Calculated properties

According to Boltzmann equation in r2SCAN+U, CuCmO2 (space group R-3m) (temperature: 300, grain: 50) (remark: without scattering by spins) has an average lattice thermal conductivity at 300 K from the Boltzmann transport equation with r2SCAN+U of 4.76 W/(m K), a smallest principal value of the lattice thermal conductivity tensor at 300 K from the Boltzmann transport equation with r²SCAN+U of 4.69 W/(m K), a ratio of maximum to minimum directional lattice thermal conductivity at 300 K from the Boltzmann transport equation with r2SCAN+U of 1.02 and a r2SCAN+U direction-averaged lattice thermal conductivity κL for 50 nm grains at 300 K of 3.2 W/(m K).
At the DFT-r2SCAN level, Ta2NbRh (space group Fm-3m) shows a magnetic moment per atom of 0.00 μB per atom.